Computed values

| crystal | system | functional | remark | Arrhenius desorption activation energy of the intact molecule at 250 °C [eV] | log10 of the molecular desorption rate constant in s⁻¹ at 150 °C | log10 of the molecular desorption rate constant in s⁻¹ at 250 °C | log10 of the molecular desorption rate constant in s⁻¹ at 350 °C |
|---|---|---|---|---|---|---|---|
| amorphous HfO$_2$ with 6.7 OH/nm² | trimethylgallium adsorbed on a full inhibitor layer of (dimethylamino)trimethylsilane (bound by SiMe3(NMe2) + H* → SiC3H9* + C2H7N; 2.5 per nm²), less one molecule per cell,, surface cell area 1.19 nm² | transition-state theory on optB88-vdW//r2SCAN+rVV10 | not checked against measurements; one patch of a glass that a learned potential made; with estimated vibrations | 1.09 | 6.6 | 9.1 | 10.7 |